Calculated properties

4H-SiC, nearest-neighbor Al_Si–Mg_Si pair, 4H polytype, charge 0, spin 3/2, on the hexagonal site of Si and the quasi-cubic site of Si, about Cs symmetry by r²SCAN on HSE06 geometries (remark: such values missed their lab check; not corrected for spin contamination; values under 150 MHz may be the supercell's) => zero-field splitting D (spin-spin part only) 186 MHz, size of the zero-field splitting E (spin-spin part only) 3 MHz
the aqueous cleavage of the Ge-O bond of Ge(OH)3-OSiH3 (a cluster model of SiGe's oxide) by water, 1 further explicit water, in pure water, associative path by r²SCAN-D4/SMD//B3LYP-D4 (remark: this method missed its lab check) => Gibbs energy of the reactant complex relative to the separated reactants (25 °C) 11.7 kJ/mol, Gibbs energy of the intermediate relative to the separated reactants (adduct, 25 °C) 24.4 kJ/mol, Gibbs energy of the second transition state relative to the separated reactants (Ge-O breaks and 2 H transfers, 25 °C) 62.3 kJ/mol, Gibbs energy of the product complex relative to the separated reactants (25 °C) 19.5 kJ/mol
beta-Si3N4 (P63/m), C on Si's site, net spin 0 μB at charge 0 and 1 μB at charge -1 by r²SCAN + one-dimensional multiphonon theory with HSE06 coupling (remark: one charge is never the lowest (negative U); from an extrapolated curve; such values missed their lab check badly, and real capture can be far faster) => direct multiphonon capture cross-section at 300 K (electron capture at charge 0) 5.1e-15 cm²
N₂O* dissociation to N₂* and O* on the Mo(110) surface with 2.3 preadsorbed EtCp ligands per nm², 1.75 nm² cell by harmonic transition-state theory on RPBE//rev-vdW-DF2 => log10 of the backward rate constant in s⁻¹ (300 °C, per site at unit coverages) -9.1, log10 of the reaction probability per collision from the gas (300 °C, if the layer doesn't block it) 0.0
a-GaZnO (Ga:Zn = 2:1), Zn atom (bonded to 4 O at 1.94 to 2.27 Å), defect-free, quenched sample 5 by r2SCAN (remark: such values missed their lab check; a learned potential made the glass; the sign means little, as η is near 1) => quadrupole coupling C_Q of ⁶⁷Zn 21.8 MHz, field-gradient asymmetry η 0.94
a-InGaZnO (In:Ga:Zn = 2:1:3), In atom (bonded to 6 O at 2.14 to 2.26 Å), defect-free, quenched sample 3 by r2SCAN (remark: such values missed their lab check, which had only other elements; a learned potential made the glass) => quadrupole coupling C_Q of ¹¹⁵In 152 MHz, field-gradient asymmetry η 0.37
alpha-Al₂O₃, nearest-neighbor F_O–Zn_Al pair, charge -1, spin 1/2, about C1 symmetry, nucleus: F with 2 Al at 1.75 to 2.10 Å and 1 Zn at 2.06 Å, part of the defect, 2.06 Å from the atom with the most spin by r²SCAN on HSE06 geometries (remark: this charge is never the stable one; in a test radical the isotropic part was over 25% off the all-electron value) => isotropic ¹⁹F hyperfine coupling a 1862 MHz, axial ¹⁹F hyperfine coupling b (A∥ = a + 2b) 156 MHz
H-adatom-decorated Y_Mo in isolated 1L 2H-MoS₂ by r²SCAN+rVV10 (remark: the same atoms are lower as another defect; not checked against measurements) => formation energy when neutral (from hcp Y, H2 gas and bcc Mo) 1.00 eV
amorphous In-Ga-Zn oxide (In:Ga:Zn = 3:1:1), 17 O atoms (those within 4 Å of the defect) at an O vacancy with one H 2.7 Å away (charge -1; as H on metal; the missing O was bonded to 2 In and 1 Ga; the metals nearest to the vacant site are In at 1.5 Å, Ga at 1.7 Å, In at 2.9 Å, Zn at 3.2 Å and In at 3.3 Å) by r2SCAN (remark: not checked against measurements; a learned potential made the glass; metals trap two of the electrons, and in HSE06 such forms are almost never as stable as charge +1; includes a lasting rearrangement of the glass; without the cell's charged background, about 0.2 eV higher per unit of positive charge) => mean initial-state O 1s binding-energy shift (relative to the same atoms without the defect) -0.08 eV
hydrated HF and H₃O⁺ cleaving the Ge-Ge bond of Ge(GeH₃)₂(OH)-GeH₃, a cluster model of Ge, 3 further explicit waters, etchant at 1 mol/L, its parts already together, associative path by ωB97M-V/SMD//B3LYP-D4 (remark: this method missed its lab check; ωB97M-V's barriers for Ge and SiGe are far above those from measured etch rates) => Gibbs energy barrier at 25 °C (largest rise from the reactants or any minimum reached first) 147.0 kJ/mol, log10 of the Eyring rate per bond in s⁻¹ (25 °C, 1 mol/L of preassociated etchant) -13.0
hydroxylated (101) face of α-cristobalite SiO₂ with 4.9 OH nm⁻² present as single silanols, band of the bend of OH bonded to Si (mixed with the Si-O stretch of OH bonded to Si; motion of the slab's own bonds; the 3rd highest in wavenumber of 3 such; one mode per cell) at the reacting site before the step Mg-O-H* + HfCl4 → Mg-O-HfCl3* + HCl (earlier: MgCp2 binds at O-H and loses Cp as CpH, then H2O replaces the grafted group's Cp with OH, releasing CpH), 1.6 nm² cell by rev-vdW-DF2 (remark: such values missed their lab check in r2SCAN+rVV10; other bonds also changed, which the equation doesn't show) => harmonic wavenumber 938 cm-1
gaseous Mo(C4H6)(CO)3, name: (butadiene)tricarbonylmolybdenum by binary-encounter-Bethe (BEB) theory on G0W0 levels//ωB97X-D3(BJ) (remark: not checked against measurements) => electron-impact ionization rate coefficient (Maxwellian electrons, kT = 2 eV) 1.4e-15 m³/s, electron-impact ionization rate coefficient (Maxwellian electrons, kT = 3 eV) 8e-15 m³/s, electron-impact ionization rate coefficient (Maxwellian electrons, kT = 5 eV) 4.1e-14 m³/s, electron-impact ionization rate coefficient (Maxwellian electrons, kT = 10 eV) 1.9e-13 m³/s